{"formula": "Ti2N2O", "sg": "Cmc21", "xc": "PBE", "remark": "without LO-TO splitting", "top optical phonon [cm-1]": 847}
{"formula": "SnZrTi2O8", "sg": "P-4m2", "xc": "MACE-MPA-0 (machine-learned potential)", "energy of formation [eV/atom]": -2.77}